cotunnite-type PbF<sub>2</sub> | r2SCAN meta-GGA | electronic permittivity 3.44 | lowest optical vibration 24 cm⁻¹ | highest vibration at Γ, with the longitudinal shift 370 cm⁻¹ [observed: PbF2 (phase not stated): electronic permittivity 3.08]
Ga<sub>2</sub>SrAs<sub>2</sub>O<sub>7</sub> (R32) | r2SCAN meta-GGA | density-of-states mass of the electrons 5.17 mₑ | electron mass in the lightest direction 1.15 mₑ | electrons' distance to the next band at their edge 1.12 eV | density-of-states mass of the holes 10.81 mₑ | hole mass in the lightest direction 2.86 mₑ | hole mass in the heaviest direction 6.43 mₑ